Calculated properties

MACE-MPA-0 (machine-learned potential) gives a Ge dopant on an Al site in Pd$_2$CuAl$_4$ (P4/mmm) (1 out of 16) a substitution energy of 0.82 eV.

r²SCAN predicts that a Sn dopant on an Al site in Nb$_6$PtAl (Pm$\bar{3}$) (1 out of 4) has a substitution energy of 0.39 eV.

HSE06 predicts that a Si dopant on a B site in CaInB$_2$O$_6$ (R$\bar{3}$) (1 out of 8) (remark: doubtful: the cell isn't fully relaxed) has a substitution energy of -2.29 eV.

r2SCAN+D3(BJ)-ATM predicts that a Mg dopant on a Ca site in SrCa$_2$As$_2$ (P$\bar{3}$m1) (1 out of 12) has a substitution energy of 0.83 eV.

r2SCAN+rVV10 gives a Zn dopant on a Pd site (next to 12 Cu) in Pd$_3$Cu$_7$ (P$\bar{1}$) (1 out of 9) (remark: doubtful: it includes the strain energy of another functional's geometry) a substitution energy of -0.02 eV.

r²SCAN predicts that an Au dopant on a Pt site (site 4 of 5) in RuPt$_{12}$Pd$_3$ (P4/mmm) (1 out of 24) has a substitution energy of 0.49 eV.

HSE06 gives a Ta dopant on a Nb site in Sc$_3$NbO (R$\bar{3}$m) (1 out of 7) a substitution energy of 0.34 eV.

MS-PBEl gives a C dopant on an O site in ceria (ceric oxide) (Fm$\bar{3}$m) (1 out of 32) (remark: doubtful: it includes the strain energy of another functional's geometry) a substitution energy of 8.47 eV.

PBEsol gives an Ag dopant on a Sn site (7-fold site) in Ru$_3$Sn$_7$ (Im$\bar{3}$m) (1 out of 28) (remark: doubtful) a substitution energy of 1.85 eV.

LDA gives a Ta dopant on a vanadium site (site 2 of 4) in ZrNb$_3$V$_8$ (P3m1) (1 out of 24) (remark: doubtful: it includes the strain energy of another functional's geometry) a substitution energy of 0.19 eV.

r²SCAN gives Pd substituting for Ir in HfIrCu4 (F-43m) (1 in 4) a substitution energy of -0.29 eV.

SG4 gives a W dopant on a vanadium site in Cr3Si-type V$_3$Pt (1 out of 24) a substitution energy of 0.66 eV.

HSE06 gives Ge substituting for Ga in Ti4GaC2S (P-6m2) (1 in 4) a substitution energy of -0.31 eV.

PBEsol predicts that Y substituting for Ag in α′-Ag3In (Pm-3m) (1 in 24) (remark: doubtful) has a substitution energy of -0.69 eV.

PET-OMat-S (machine-learned potential) gives an Ag dopant on a Zn site in ZnIn$_2$Se$_4$ (zinc indium selenide) (I4$_1$/amd) (1 out of 4) a substitution energy of 1.13 eV.

PBEsol gives a P dopant on a C site in CdC$_2$O$_4$ (cadmium(II) oxalate) (P2$_1$/c) (1 out of 8) (remark: doubtful: two programs disagree under PBEsol) a substitution energy of -0.11 eV.

HSE06 gives an O dopant on a N site (3-fold site) in Zr$_3$N$_4$ (trizirconium tetranitride) (R$\bar{3}$m) (1 out of 28) (remark: doubtful: it includes the strain energy of another functional's geometry) a substitution energy of -1.66 eV.

vdW-DF2 predicts that a Hf dopant on a Ta site in TaRhAl$_2$ (P4/mmm) (1 out of 8) (remark: doubtful: it includes the strain energy of another functional's geometry) has a substitution energy of -0.38 eV.

BLYP gives a Sn dopant on an In site (next to 2 P and 2 Sb) in ordered InP$_{0.4}$As$_{0.2}$Sb$_{0.4}$ (I$\bar{4}$m2) (1 out of 25) (remark: doubtful: it includes the strain energy of another functional's geometry) a substitution energy of 0.50 eV.

PET-OMat-S (machine-learned potential) gives a Pb dopant on a Mo site in MoFe$_2$Al (Fm$\bar{3}$m) (1 out of 8) (remark: not the ground state) a substitution energy of 1.78 eV.

HSE06 predicts that a La dopant on an Y site (3-fold site) in Y$_2$PTe (R3m) (1 out of 14) has a substitution energy of 0.09 eV.

r2SCAN+SOC predicts that a S dopant on a P site (site 1 of 2) in Sc$_4$P$_3$Te (P6$_3$/mmc) (1 out of 18) (remark: doubtful: it includes the strain energy of another functional's geometry) has a substitution energy of -1.11 eV.

optPBE-vdW gives a Ta dopant on a Nb site (site 2 of 2) in BiNbO$_4$ (bismuth orthoniobate) (P$\bar{1}$) (1 out of 4) (remark: doubtful: it includes the strain energy of another functional's geometry) a substitution energy of -0.51 eV.

r²SCAN gives a W dopant on a Ta site in TaFeRhZn (F$\bar{4}$3m) (1 out of 8) a substitution energy of 1.49 eV.

r²SCAN gives a Pb dopant on an Al site in Ga$_3$AlBAs$_5$ (Imm2) (1 out of 5) a substitution energy of 2.55 eV.

vdW-DF3-opt2 predicts that Pt substituting for Sn in chalcopyrite ZnSnAs2 (I-42d) (1 in 8) (remark: doubtful: it includes the strain energy of another functional's geometry) has a substitution energy of 0.93 eV.

BEEF-vdW gives a Hg dopant on an Al site in Nb$_3$Mo$_3$PtAl (R3) (1 out of 4) (remark: doubtful: it includes the strain energy of another functional's geometry) a substitution energy of 2.20 eV.

PBEsol gives an Y dopant on a Gd site in GdAgSi (P$\bar{6}$2m) (1 out of 9) a substitution energy of -0.10 eV.

MACE-MPA-0 (machine-learned potential) predicts that a P dopant on a S site (next to 2 S) in NaTlS$_3$ (Cm) (1 out of 18) has a substitution energy of -0.34 eV.

LDA gives a Mn dopant on a Cu site in Ti$_3$CuAl$_2$ (P2/m) (1 out of 4) (remark: doubtful: it includes the strain energy of another functional's geometry) a substitution energy of 0.19 eV.

PBEsol predicts that Cr substituting for Al in Ti2AlC MAX phase (P63/mmc) (1 in 8) has a substitution energy of 2.44 eV.

HSE06 gives Zr substituting for La in MgLa2SnO6 (R-3) (1 in 6) (remark: doubtful: it includes the strain energy of another functional's geometry) a substitution energy of 2.45 eV.